Computed values

* oxygen vacancy near the a-Al₂O₃/a-InGaZn₄O₇ interface, z = 1.0 Å into amorphous InGaZn₄O₇, with z = 0 at interface 1: TASK (remark: one site in one model; shallow levels aren't counted; a lower structure may be missing) stable charge state at the VBM of amorphous InGaZn₄O₇ 2 e, stable charge state at the CBM of amorphous InGaZn₄O₇ 0.00 e